First-principles data

According to PET-OMat-S (machine-learned potential), MoReO6 [#123] has a minimum optical phonon frequency ω_min at the Γ point (imaginary modes negative) of -47.61 cm-1. According to GFN1-xTB (tight binding), WSe3 [#221] (remark: doubtful) has a ΔE relative to P-421m of 58.06 meV/atom. At the PET-MAD-S 1.6 (machine-learned potential) level, GeTi2C2Sn [#156] shows an E_form of 0.12 eV per atom. According to GGA-PBEsol, AlGa3As4 [#156] (uniaxially strained by +0.75% along [0001]) has a length of lattice vector a of 4.006 Å, a cell parameter along the c axis of 13.30 Å, a ρ_calc of 4.813 g/cm3, a mean distance to the closest neighbouring atom of 2.462 Å, a minimum distance from Al to its nearest neighbors of 2.458 Å and a first-shell Al bond distance (max.) of 2.482 Å. At the GGA-PBEsol level, a sheet of Bi2BrICl4 (+1% biaxial strain in its plane) shows a m_h* (harmonic average over directions) of 2.908 m0, a strain energy of 0.371 meV/atom and a mean in-plane 2D stress (positive = tensile) of 0.164 N/m. According to SevenNet-l3i5 (machine-learned potential), CaPbH4 [#31] has an E_form of -0.01 eV per atom. At the r²SCAN+rVV10 level, a 2D form of GeSc2S2Te2 (in-plane strain: +2%, biaxial) shows a calculated bandgap energy of 0.00 eV. According to PET-MAD-S 1.6 (machine-learned potential), WVSi4 [#12] has a V/N of 12.9 A^3/atom. According to SevenNet-l3i5 (machine-learned potential), MoCoIr [Imma] has a V/N of 13.8 A^3/atom. According to PBE+U, NiMg2Si2O7 [#113] has an E_form of -2.70 eV per atom. At the GGA-PBEsol level, V2TiTaO8 [#8] (-2% (001) biaxial strain) shows a net spin moment of 0.25 μ_B/atom. At the EAM (force field) level, Al6CuNi3Co2 [#8] (uniaxially strained by -3% along [001]) shows a strain energy of 3.068 meV/atom and an applied uniaxial stress (σ > 0 for tension) of -2.690 GPa.